Simulation summary

| Crystal | Space group | Method | Result |
|---|---|---|---|
| Sr2GaNbO6 | I4/m | r2SCAN meta-GGA | average QTAIM charge of Sr 1.63 e; average QTAIM charge of Ga 2.03 e; average QTAIM charge of Nb 2.84 e; average QTAIM charge of O -1.36 e |
| Ca3AtCl5 | No. 65 | r2SCAN+rVV10 | average QTAIM charge of Ca 1.60 e; average QTAIM charge of At -0.70 e; average QTAIM charge of Cl -0.82 e |
| Ti5Co4Au | No. 123 | r2SCAN meta-GGA | average QTAIM charge of Ti 1.31 e; average QTAIM charge of Co -1.32 e; average QTAIM charge of Au -1.26 e |
| CsRbGd2S4 | No. 187 | r2SCAN+rVV10 | average QTAIM charge of Cs 0.78 e; average QTAIM charge of Rb 0.80 e; average QTAIM charge of Gd 1.94 e; average QTAIM charge of S -1.37 e |
| Hf3Bi | No. 63 | r2SCAN meta-GGA | average QTAIM charge of Hf 0.42 e; average QTAIM charge of Bi -1.27 e |
| Ni4Rh | I4/mmm | r2SCAN meta-GGA | average QTAIM charge of Ni 0.04 e; average QTAIM charge of Rh -0.17 e |
| AcMoO3 | Imma | r2SCAN+U | average QTAIM charge of Ac 2.26 e; average QTAIM charge of Mo 1.92 e; average QTAIM charge of O -1.39 e |
| Y8BSe4S3 | R-3m | r2SCAN meta-GGA | average QTAIM charge of Y 1.73 e; average QTAIM charge of B -2.57 e; average QTAIM charge of Se -1.53 e; average QTAIM charge of S -1.72 e |